Relaxed structures from a DFT study of the etch step *ZrF + HF(g) → *ZrF-F + H (on 1 O), where F is shared with Zr (HF splitting its H-F bond; once the site has reacted with 1 HF) on bare monoclinic ZrO2(001)

They can include metastable forms, forms that only their symmetry keeps from distorting, and reference structures, such as a clean host or a free molecule. Many lattices were held, and may come from another functional. Learned potentials proposed many of the starting structures, and made any amorphous part.

A slab (1 F, 1 H, 64 O and 32 Zr atoms), relaxed in r2SCAN+rVV10 with the first 24 atoms held:
98
Lattice="10.2553 0 0 0 10.4642 0 0 0 27.5" pbc="T T F"
O 4.068 3.734 6
O 9.196 3.734 6
O 4.068 8.966 6
O 9.196 8.966 6
O 1.314 1.067 6.239
O 6.441 1.067 6.239
O 1.314 6.299 6.239
O 6.441 6.299 6.239
Zr 2.827 5.001 6.896
Zr 7.954 5.001 6.896
Zr 2.827 10.233 6.896
Zr 7.954 10.233 6.896
Zr 0.121 2.426 7.085
Zr 5.249 2.426 7.085
Zr 0.121 7.658 7.085
Zr 5.249 7.658 7.085
O 1.55 3.726 7.686
O 6.678 3.726 7.686
O 1.55 8.959 7.686
O 6.678 8.959 7.686
O 3.697 1.302 7.989
O 8.825 1.302 7.989
O 3.697 6.534 7.989
O 8.825 6.534 7.989
O 3.95 4.001 8.618
O 9.084 3.983 8.602
O 3.953 9.221 8.624
O 9.087 9.23 8.582
O 0.927 1.592 8.973
O 6.056 1.577 8.986
O 0.936 6.812 8.956
O 6.057 6.81 8.973
Zr 2.492 2.84 9.508
Zr 7.622 2.84 9.504
Zr 2.491 8.068 9.513
Zr 7.634 8.062 9.483
Zr 4.814 0.224 9.833
Zr 9.93 0.239 9.806
Zr 4.793 5.485 9.821
Zr 9.959 5.452 9.801
O 6.342 4.188 10.343
O 1.255 9.451 10.322
O 1.232 4.16 10.369
O 6.334 9.363 10.373
O 3.267 1.325 10.748
O 8.376 1.319 10.745
O 8.419 6.55 10.709
O 3.264 6.556 10.73
O 8.764 9.128 11.143
O 8.72 3.874 11.223
O 3.607 3.896 11.257
O 3.639 9.143 11.28
O 0.571 6.288 11.591
O 5.63 1.017 11.69
O 0.501 1.057 11.664
O 5.661 6.315 11.689
Zr 7.194 4.971 12.139
Zr 2.093 5.027 12.187
Zr 7.225 10.185 12.159
Zr 2.088 10.263 12.158
Zr 9.579 7.66 12.399
Zr 4.384 2.395 12.492
Zr 9.463 2.366 12.522
Zr 4.474 7.707 12.552
O 0.924 8.836 12.929
O 5.899 3.681 13.017
O 0.67 3.802 13.07
O 6.005 8.941 13.178
O 8.078 6.489 13.311
O 7.978 1.184 13.399
O 2.806 1.358 13.388
O 3.006 6.533 13.368
O 8.515 9.072 13.759
O 8.264 3.892 13.911
O 3.114 4.006 13.974
O 3.183 9.268 14.044
O 0.25 6.743 14.222
O 0.07 1.563 14.343
O 5.216 1.561 14.386
O 5.364 6.873 14.468
Zr 7.162 7.757 14.788
Zr 1.545 2.845 14.854
Zr 6.681 2.873 14.935
Zr 1.623 8.084 14.875
Zr 9.377 5.285 14.953
Zr 9.005 0.184 15.136
Zr 4.02 5.532 15.101
Zr 3.796 0.434 15.172
O 0.419 9.455 15.657
O 5.472 4.221 15.772
O 0.485 4.171 15.862
O 8.091 6.399 15.928
O 7.896 1.679 15.982
O 2.749 6.76 15.988
O 2.612 1.663 16.072
O 7.465 9.374 16.075
F 4.829 9.885 16.511
H 6.749 9.75 16.611

A slab (2 F, 2 H, 64 O and 32 Zr atoms), relaxed in r2SCAN+rVV10 with the first 24 atoms held:
100
Lattice="10.2553 0 0 0 10.4642 0 0 0 27.5" pbc="T T F"
O 4.068 3.734 6
O 9.196 3.734 6
O 4.068 8.966 6
O 9.196 8.966 6
O 1.314 1.067 6.239
O 6.441 1.067 6.239
O 1.314 6.299 6.239
O 6.441 6.299 6.239
Zr 2.827 5.001 6.896
Zr 7.954 5.001 6.896
Zr 2.827 10.233 6.896
Zr 7.954 10.233 6.896
Zr 0.121 2.426 7.085
Zr 5.249 2.426 7.085
Zr 0.121 7.658 7.085
Zr 5.249 7.658 7.085
O 1.55 3.726 7.686
O 6.678 3.726 7.686
O 1.55 8.959 7.686
O 6.678 8.959 7.686
O 3.697 1.302 7.989
O 8.825 1.302 7.989
O 3.697 6.534 7.989
O 8.825 6.534 7.989
O 3.952 4.001 8.618
O 9.081 3.983 8.601
O 3.959 9.222 8.623
O 9.083 9.227 8.585
O 0.926 1.594 8.971
O 6.053 1.579 8.995
O 0.935 6.814 8.952
O 6.054 6.815 8.976
Zr 2.493 2.84 9.506
Zr 7.617 2.846 9.504
Zr 2.498 8.062 9.506
Zr 7.629 8.068 9.492
Zr 4.819 0.22 9.846
Zr 9.929 0.239 9.798
Zr 4.793 5.485 9.821
Zr 9.952 5.458 9.796
O 6.341 4.193 10.345
O 1.263 9.456 10.301
O 1.234 4.168 10.353
O 6.344 9.373 10.387
O 3.258 6.547 10.724
O 8.413 6.556 10.718
O 3.264 1.324 10.754
O 8.369 1.32 10.751
O 8.714 3.879 11.22
O 8.775 9.134 11.156
O 3.599 3.89 11.26
O 3.648 9.137 11.272
O 0.49 1.039 11.649
O 0.564 6.285 11.579
O 5.619 1.01 11.716
O 5.665 6.318 11.69
Zr 7.19 4.973 12.148
Zr 2.079 10.249 12.136
Zr 2.087 5.036 12.169
Zr 7.251 10.207 12.186
Zr 9.579 7.665 12.411
Zr 4.362 2.388 12.504
Zr 9.44 2.351 12.502
Zr 4.497 7.72 12.56
O 0.975 8.78 12.896
O 5.884 3.674 13.012
O 0.686 3.767 13.034
O 6.038 8.946 13.189
O 8.076 6.5 13.331
O 7.944 1.22 13.421
O 2.78 1.33 13.399
O 3.035 6.513 13.359
O 8.567 9.099 13.797
O 8.259 3.901 13.906
O 3.118 3.969 13.985
O 3.245 9.223 14.026
O 0.276 6.673 14.192
O 0.068 1.543 14.278
O 5.142 1.565 14.433
O 5.395 6.88 14.468
Zr 1.504 2.866 14.805
Zr 7.181 7.807 14.801
Zr 1.687 7.981 14.834
Zr 6.69 2.827 14.919
Zr 9.335 5.303 14.969
Zr 4.082 5.494 15.081
Zr 3.734 0.386 15.163
Zr 9.103 0.212 15.262
O 0.515 9.33 15.602
O 0.457 4.154 15.836
O 5.505 4.195 15.778
O 7.875 1.682 15.998
O 8.101 6.452 15.953
O 2.799 6.673 15.99
O 2.376 1.483 16.101
O 7.509 9.405 16.114
F 4.799 9.874 16.493
H 1.134 1.1 16.722
H 6.813 9.796 16.662
F 0.141 1.043 16.973

A slab (2 F, 2 H, 64 O and 32 Zr atoms), relaxed in r2SCAN+rVV10 with the first 24 atoms held:
100
Lattice="10.2553 0 0 0 10.4642 0 0 0 27.5" pbc="T T F"
O 4.068 3.734 6
O 9.196 3.734 6
O 4.068 8.966 6
O 9.196 8.966 6
O 1.314 1.067 6.239
O 6.441 1.067 6.239
O 1.314 6.299 6.239
O 6.441 6.299 6.239
Zr 2.827 5.001 6.896
Zr 7.954 5.001 6.896
Zr 2.827 10.233 6.896
Zr 7.954 10.233 6.896
Zr 0.121 2.426 7.085
Zr 5.249 2.426 7.085
Zr 0.121 7.658 7.085
Zr 5.249 7.658 7.085
O 1.55 3.726 7.686
O 6.678 3.726 7.686
O 1.55 8.959 7.686
O 6.678 8.959 7.686
O 3.697 1.302 7.989
O 8.825 1.302 7.989
O 3.697 6.534 7.989
O 8.825 6.534 7.989
O 3.952 3.994 8.613
O 9.082 3.993 8.609
O 3.959 9.228 8.597
O 9.087 9.228 8.586
O 0.925 1.59 8.979
O 6.045 1.592 8.993
O 0.924 6.819 8.973
O 6.054 6.818 8.977
Zr 2.493 2.839 9.508
Zr 7.619 2.845 9.505
Zr 2.506 8.063 9.491
Zr 7.636 8.065 9.491
Zr 4.803 0.228 9.827
Zr 9.927 0.235 9.807
Zr 4.812 5.467 9.816
Zr 9.941 5.464 9.818
O 1.238 4.183 10.343
O 6.36 4.19 10.346
O 1.241 9.429 10.314
O 6.361 9.411 10.329
O 8.373 1.32 10.746
O 3.257 6.536 10.723
O 8.395 6.548 10.737
O 3.241 1.316 10.767
O 3.613 3.87 11.249
O 8.727 3.88 11.235
O 3.636 9.113 11.193
O 8.773 9.122 11.167
O 0.533 6.273 11.649
O 0.491 1.039 11.676
O 5.6 1.009 11.705
O 5.649 6.27 11.672
Zr 2.084 10.22 12.118
Zr 7.226 10.205 12.139
Zr 2.106 5.029 12.152
Zr 7.202 4.99 12.168
Zr 4.364 2.383 12.528
Zr 9.455 2.367 12.508
Zr 4.44 7.668 12.504
Zr 9.563 7.669 12.47
O 5.904 3.651 13.006
O 0.725 3.75 13.024
O 0.9 8.854 12.977
O 6.011 8.888 13.047
O 2.986 6.481 13.349
O 7.961 1.23 13.394
O 8.039 6.534 13.376
O 2.829 1.245 13.461
O 8.427 9.136 13.787
O 3.236 9.168 13.823
O 8.27 3.946 13.931
O 3.135 3.938 13.959
O 5.203 1.533 14.433
O 0.076 1.608 14.354
O 0.202 6.829 14.35
O 5.336 6.855 14.407
Zr 1.476 2.941 14.81
Zr 6.691 2.849 14.923
Zr 7.021 7.939 14.857
Zr 3.851 0.195 15.044
Zr 9.232 5.429 15.024
Zr 1.678 8.141 14.963
Zr 9.022 0.192 15.133
Zr 4.041 5.502 15.068
F 5.412 9.401 15.613
O 0.385 9.506 15.624
O 0.403 4.2 15.823
O 5.481 4.189 15.771
O 7.876 1.665 16.006
O 7.912 6.496 15.97
O 2.723 6.634 15.968
O 2.653 1.635 16.12
O 7.812 9.314 16.307
F 2.9 9.428 16.392
H 2.239 1.232 16.896
H 7.176 9.76 16.875

A slab (2 F, 2 H, 64 O and 32 Zr atoms), relaxed in r2SCAN+rVV10 with the first 24 atoms held:
100
Lattice="10.2553 0 0 0 10.4642 0 0 0 27.5" pbc="T T F"
O 4.068 3.734 6
O 9.196 3.734 6
O 4.068 8.966 6
O 9.196 8.966 6
O 1.314 1.067 6.239
O 6.441 1.067 6.239
O 1.314 6.299 6.239
O 6.441 6.299 6.239
Zr 2.827 5.001 6.896
Zr 7.954 5.001 6.896
Zr 2.827 10.233 6.896
Zr 7.954 10.233 6.896
Zr 0.121 2.426 7.085
Zr 5.249 2.426 7.085
Zr 0.121 7.658 7.085
Zr 5.249 7.658 7.085
O 1.55 3.726 7.686
O 6.678 3.726 7.686
O 1.55 8.959 7.686
O 6.678 8.959 7.686
O 3.697 1.302 7.989
O 8.825 1.302 7.989
O 3.697 6.534 7.989
O 8.825 6.534 7.989
O 3.95 4.001 8.617
O 9.083 3.983 8.602
O 3.954 9.221 8.622
O 9.087 9.229 8.583
O 0.927 1.592 8.973
O 6.055 1.577 8.987
O 0.935 6.812 8.957
O 6.056 6.811 8.973
Zr 2.492 2.839 9.507
Zr 7.622 2.84 9.504
Zr 2.493 8.066 9.511
Zr 7.635 8.062 9.483
Zr 4.814 0.223 9.834
Zr 9.93 0.238 9.805
Zr 4.794 5.484 9.821
Zr 9.958 5.451 9.801
O 6.344 4.19 10.342
O 1.256 9.45 10.319
O 1.234 4.161 10.365
O 6.335 9.364 10.373
O 3.267 1.325 10.75
O 8.376 1.319 10.745
O 8.418 6.55 10.711
O 3.262 6.553 10.729
O 8.765 9.127 11.145
O 8.722 3.874 11.223
O 3.609 3.894 11.255
O 3.64 9.14 11.276
O 0.569 6.284 11.594
O 5.629 1.015 11.691
O 0.5 1.052 11.664
O 5.66 6.312 11.69
Zr 7.194 4.97 12.14
Zr 2.097 5.029 12.182
Zr 7.226 10.185 12.161
Zr 2.086 10.258 12.155
Zr 9.577 7.659 12.402
Zr 4.382 2.394 12.492
Zr 9.462 2.364 12.519
Zr 4.474 7.707 12.554
O 0.93 8.827 12.925
O 5.905 3.67 13.013
O 0.68 3.793 13.063
O 6.005 8.942 13.181
O 8.077 6.489 13.315
O 7.978 1.185 13.399
O 2.805 1.35 13.395
O 3.007 6.529 13.368
O 8.516 9.072 13.761
O 8.269 3.892 13.912
O 3.122 3.998 13.969
O 3.193 9.257 14.031
O 0.246 6.742 14.227
O 0.073 1.564 14.34
O 5.216 1.55 14.385
O 5.366 6.871 14.466
Zr 1.543 2.85 14.84
Zr 7.161 7.758 14.794
Zr 6.688 2.862 14.933
Zr 1.631 8.073 14.875
Zr 9.371 5.287 14.961
Zr 9.017 0.177 15.141
Zr 4.028 5.524 15.102
Zr 3.807 0.413 15.159
O 0.439 9.46 15.641
O 5.474 4.207 15.765
O 0.494 4.167 15.852
O 8.084 6.396 15.931
O 7.902 1.673 15.978
O 2.753 6.749 15.983
O 2.616 1.655 16.085
O 7.49 9.367 16.083
F 4.838 9.837 16.461
H 6.805 9.728 16.664
H 2.328 1.315 17.694
F 2.209 0.99 18.572
